ε-Co3N by r2SCAN => cell volume per atom 10 A^3/atom
SbAs2I9 (P1, No. 1) by HSE06 => computed minimum direct energy gap 2.55 eV
TaSrRb2O3F3 (R3m, No. 160) by r2SCAN => r2SCAN-calculated ε_inf 2.66
Sb2Te3 (C2/m, No. 12) by HSE06 => computed minimum direct energy gap 0.72 eV
D03 Fe3Si by r2SCAN => maximum local magnetic moment 2.65 μ_B, magnetisation μ0M 1.72 T, absolute value of the spin polarization at EF 39 %, FM stabilisation energy against the most favourable competing order 78 meV per magnetic atom [measured: ordered moment = 2.2 μB (DO3, for Fe, B site), saturation magnetisation = 1.24 T]
barium gold zirconium oxide Ba24AuZr5O36 (P-1, No. 2) by r2SCAN, from the elastic constants => polycrystalline longitudinal sound velocity 4.63 km s⁻¹, vt (polycrystal) 2.48 km s⁻¹, Debye temperature (TD) derived from the elastic tensor 310 K
Al6Mg2B2C5(11-26) surface (R-3c, No. 167) by r2SCAN => surface energy σ 1.7 J/m²
antiperovskite AuRb3O (Pm-3m, No. 221) by r2SCAN => modulus of rigidity (G) 10 GPa, E 26 GPa
BaCs2SiO4(10-2) surface (P21/c, No. 14) by r2SCAN => surface energy σ 0.4 J/m²
Ga2RuCoScY (Pmc21, No. 26) by r2SCAN => cell volume per atom 18 A^3/atom
platinum gallium silicide Pt2GaSi (P21/m, No. 11) by r2SCAN => magnetization M 0.0 Bohr magnetons per atom
cadmium zinc beryllium sulfide CdZnBe3S5 (P1, No. 1) by r2SCAN+rVV10 => heat of formation -1.1 eV atom⁻¹
W-Mo-Tc-Pb compound W7Mo4Tc2Pb (P4/nmm, No. 129) by r2SCAN+rVV10 => degree of elongation of the equilibrium particle shape 1, area fraction of the dominant facet family in the Wulff shape 82 %, area-weighted mean surface energy from the Wulff construction 0.98 J/m²
CsCl-type PdLi by r2SCAN => bulk modulus 82 GPa
Mo2Zn3Ga (P4132) by r2SCAN => magnetization M 0.0 Bohr magnetons per atom
FeNbO4 (I41md), (100) surface by r2SCAN => surface energy σ 0.6 J/m²
yttrium oxide YO (R-3m, No. 166) by r2SCAN => volumetric mass density 4.82 g/cc, energy relative to competing phases 88 meV atom⁻¹, E_coh per atom 6.62 eV atom⁻¹, N(EF) 0.18 per eV per atom
Th2CAs (R-3m, No. 166) by r2SCAN+rVV10 => volumetric mass density 9.98 g/cc, E_coh per atom 6.89 eV atom⁻¹, N(EF) 0.448 per eV per atom
gold aluminum silicide Au5Al12Si (C2/m, No. 12), H at an interstitial site (H_i) by r2SCAN => binding energy for single-H insertion -1.10 eV, V(host + one H atom) − V(host) 5.6 Å3, difference in total cell magnetic moment (with minus without one interstitial H atom) 0.00 μ_B
strontium niobium oxide Sr3Nb4O12 (Cmmm, No. 65), (010) facet by r2SCAN => ΔE_ads of undissociated H2 at the r²SCAN level -0.34 eV
NiN2O6 (P3221, No. 154) by r2SCAN+U+rVV10 => magnetization M 0.0 Bohr magnetons per atom
cesium hafnium telluride CsHf2Te3 (P-6m2, No. 187) by r2SCAN => magnetization M 0.0 Bohr magnetons per atom
LiGa3As2Te2 (F-43m) by r2SCAN+rVV10 => area-weighted mean surface energy from the Wulff construction 0.47 J/m², area fraction of the dominant facet family in the Wulff shape 100 %, Wulff shape flatness 1, degree of elongation of the equilibrium particle shape 1, sphericity of the Wulff shape 0.90, formation energy E_f of 5 nm NPs -0.383 eV atom⁻¹
K3NaCu4Se4 (P-3m1) by the study of doping limits (r2SCAN, against HSE06's band edges) => p-type Fermi level limit above Ev -1.37 eV, upper limit of the Fermi level under n-type doping, measured down from the CBM 0.98 eV
magnesium indium telluride MgIn3Te4 (Pm-3m, No. 221) by r2SCAN => volumetric mass density 6.21 g/cc, energy relative to competing phases 106 meV atom⁻¹, E_coh per atom 2.77 eV atom⁻¹, N(EF) 0.39 per eV per atom
Zn8Be8Ge15OsN32 (P-4, No. 81) by B3LYP => cell volume per atom 11 A^3/atom
Al2Ga2ZnMgTe2Se6 (C2, No. 5) by r2SCAN+rVV10 => magnetization M 0.0 Bohr magnetons per atom
GaSbO4 (P21/c, No. 14) by HSE06 => computed E_gap 3.2 eV
Ni8Zn3Ga3Sn10 (R3m) by r2SCAN => bulk modulus 105 GPa
Mg-Ti-Pt compound Mg2Ti3Pt23 (P2/m, No. 10) by r2SCAN => volumetric mass density 18.15 g/cc, energy relative to competing phases 100 meV atom⁻¹, E_coh per atom 5.82 eV atom⁻¹, N(EF) 0.94 per eV per atom
potassium cobalt tantalum nitride K3Co2TaN4 (P-1, No. 2) by HSE06 => computed E_gap 2.0 eV
Nb16Co16GaGe15 (I-43m) by r2SCAN => cell volume per atom 15 A^3/atom